Calculated properties

r2SCAN run on (001) rock-salt niobium monocarbide surface, d_slab = 13.4 Å finished: electron work function = 3.66 eV; vs lab value: NbC (Fm-3m): work function = 4.02 eV (298 K)
PBEsol run on CaGe2Sn3O6 (space group Cm) (remark: doubtful: the cell and its end members may not have kept one structure) finished: excess enthalpy over a mechanical mixture of P4mm CaSnO2 and P4mm GeSnO2 = -19.00 meV atom⁻¹
PET-OMat-S (machine-learned potential) run on NbSi3C4 (space group P3m1) finished: arithmetic mean of the Voigt and Reuss shear moduli = 108.0 GPa, E_VRH = 273.7 GPa, elastic stiffness constant C11 = 389.0 GPa, elastic stiffness constant C12 = 110.4 GPa, elastic stiffness constant C13 = 78.26 GPa, elastic stiffness constant C33 = 446.2 GPa
SevenNet-0 (machine-learned potential) run on (100) ordered NiGe0.5Si0.5 surface (space group Pmn2_1), d_slab = 5.0 Å finished: E_surf = 1.27 J m⁻²
PET-OMAD-S (machine-learned potential) run on ordered Cd0.2Zn0.8S (space group I-4m2) finished: formation energy per atom = -0.78 eV per atom
PBE run on (110) CoNiAl2 surface (space group P4/mmm), d_slab = 8.0 Å finished: electron work function = 4.81 eV
revTPSS run on Sn2SiHfO8 (space group Pmmm) (remark: doubtful: it includes the strain energy of another functional's geometry) finished: formation energy per atom = -2.31 eV per atom
HSE06@PBE run on (100) potassium tetrafluoroaluminate surface (space group I-4m2), d_slab = 14.6 Å finished: valence band maximum below the vacuum level = 10.76 eV
PBEsol run on Zn3S2Se (space group Cm), neutral Zn vacancy (site 1 of 6), 36-atom cell finished: average outward displacement of the defect's nearest neighbors = -0.083 Å, maximum atomic displacement in the host lattice = 0.212 Å
PBEsol run on ordered CoAgSi1.5Ge0.5 (space group Pm) finished: formation energy per atom = -0.17 eV per atom
optB88-vdW run on W3S4Se2 (space group Cm) finished: average volume per atom = 19.3 Å3/atom
LDA run on (110) LiSi2N3 surface (space group Cmc2_1), d_slab = 4.6 Å finished: computed smallest valence-to-conduction band gap at the same k-point = 3.462 eV
r2SCAN run on (11-20) layered lithium niobite surface, d_slab = 5.8 Å (remark: doubtful: it includes the strain energy of another functional's geometry) finished: E_surf = 2.38 J m⁻²
HSEsol run on delafossite CuInO2 (space group R-3m) finished: computed smallest valence-to-conduction band gap at the same k-point = 2.390 eV
MACE-MPA-0 (machine-learned potential) run on MgInAlO4 (space group R3m) finished: formation energy per atom = -2.55 eV per atom
rev-vdW-DF2 run on (10-10) ordered Sn0.5Ge0.5 surface (space group P-3m1), slab thickness 11.1 Å, H-passivated (remark: doubtful: it includes the strain energy of another functional's geometry) finished: surface formation energy with respect to the bulk and H2 molecules = 0.353 J m⁻²
HSE06@PBE run on (010) GeSi2N4 surface (space group P2_1/m), d_slab = 4.5 Å finished: E_vac − E_CBM = 5.02 eV
PBEsol run on NiAs-type NiBi (space group P63/mmc), neutral Ni vacancy, 32-atom cell, Ni-rich finished: E_f = 0.20 eV
PBE run on Pb3ZrTi2O9 (space group P4mm), neutral O vacancy (V_O) (site 4 of 6), supercell size: 30 atoms, reference: pure elements finished: E_f = 5.05 eV
MACE-MPA-0 (machine-learned potential) run on ordered Si0.5Ge0.25Sn0.25 (space group R3m) finished: average volume per atom = 24.4 Å3/atom
PBE run on HfZrSi2 (space group P21/m), (100) surface, 10.6 Å film finished: DOS within ~0.2 eV of E_F = 0.531 states/eV per atom
PBE run on MoSi4C5 (space group R3m) (remark: doubtful: it includes the strain energy of another functional's geometry) finished: formation energy per atom = -0.05 eV per atom
GFN1-xTB (tight binding) run on In2Ga3AlN6 (space group Pm) finished: average volume per atom = 14.2 Å3/atom
PBE0 run on Ti3SiO8 (space group Immm) finished: computed bandgap = 3.92 eV
PBEsol run on (10-10) NbW2 surface (space group P-3m1), d_slab = 11.7 Å finished: E_surf = 3.63 J m⁻²
PBE run on ordered Hf0.5Ti0.5Si2 (space group Amm2) finished: length of lattice vector a = 3.619 Å, unit-cell parameter b = 3.612 Å, lattice constant c = 14.12 Å
revPBE run on Cu3Al (space group P2_1/m), neutral Cu vacancy (V_Cu) (next to 5 Al and 7 Cu), supercell size: 32 atoms, chemical potential limit: Cu-rich (remark: doubtful: it includes the strain energy of another functional's geometry) finished: E_f = 0.86 eV
LDA run on InSc2N3 (space group P-3m1), (10-10) surface, 5.6 Å film (remark: doubtful: it includes the strain energy of another functional's geometry) finished: E_surf = 2.94 J m⁻²
r2SCAN run on CdH2O2 (space group P-3m1), sheet, number of layers: 2 (remark: doubtful) finished: hole effective mass m_h* harmonically averaged over directions = 1.139 m₀
r²SCAN+rVV10 run on ordered W0.5Mo0.5Se1.5Te0.5 (space group P3m1), Nb dopant on a W site (Nb_W), 1-in-4 replacement (remark: doubtful: it includes the strain energy of another functional's geometry) finished: substitution energy = -0.98 eV
r2SCAN run on ordered Ga0.4Al0.6As0.8Sb0.2 (space group R3m) finished: computed smallest valence-to-conduction band gap at the same k-point = 0.507 eV
PBEsol run on Mo3TlTe3 (space group P6_3/m) finished: length of lattice vector a = 9.403 Å, lattice constant c = 4.558 Å; vs lab value: a = 9.434 Å